Fe<sub>3</sub>O<sub>2</sub>(BO<sub>3</sub>) in P2/m by r²SCAN+U => calculated least direct gap 0.71 eV
Sc2HfN2 in R-3m, (10-11) surface, ending in half a plane of Hf over Sc by DFT-r2SCAN => work function 3.44 eV
MgBeS<sub>2</sub> in I-42d, Be<sub>i</sub> defect by DFT-HSE06 (remark: further charges may be stable) => transition level above valence band (+2/0) 3.25 eV, transition level below conduction band (+2/0) 0.93 eV
Sr<sub>2</sub>Pt(OH)<sub>8</sub> in P2<sub>1</sub>/c, Li<sub>Sr</sub> defect by r²SCAN with HSE06 band edges (remark: further charges may be stable) => unpaired electrons (charge 0) 1, unpaired electrons (charge -1) 0.00
DyP5 in P21/m, (10-2) surface, ending in half a plane of P over DyP2, from the bulk band edges by DFT-r2SCAN (remark: 4f levels left out) => ionization potential 5.69 eV
Ti2Co3Ga in P-3m1, (11-20) surface, ending in Ti2Co3Ga over Ti2Co3Ga by DFT-r2SCAN => surface energy 2.37 J/m²
ScHf2Zr3N6 in C2/m, (001) surface, ending in half a plane of Zr over 3 N by DFT-r2SCAN => work function 3.82 eV
Zn<sub>2</sub>Ni<sub>3</sub>O<sub>8</sub> in P6<sub>3</sub>mc, (10-10) slab, half a plane of O termination above O, from the bulk band edges by r²SCAN+U => ionization potential 7.11 eV